Calculated properties

Formula  Case  Functional  Length of the shortest adsorbate-to-surface O-La bond [Å]  Shortest adsorbate O–surface O bond length [Å]
atomic O adsorbed on bare hexagonal La2O3(0001)  0.83 adsorbates per nm²  r2SCAN+rVV10  2.62  1.47